ordered Si0.5Ge0.5 [P2_1/m, monoclinic], neutral V_{Ge} (site 1 of 3), 48-atom host supercell
functional: GFN1-xTB (tight binding)
calculated electronic gap between occupied and empty levels: 0.000 eV

gadolinium pyrosilicate [C2/m, monoclinic], Sb_{Si}, substitution level 1/6
functional: DFT-HSE06
calculated electronic gap between occupied and empty levels: 1.929 eV
total spin moment per cell: 43 Bohr magnetons
largest local magnetic moment (spin contribution): 6.935 Bohr magnetons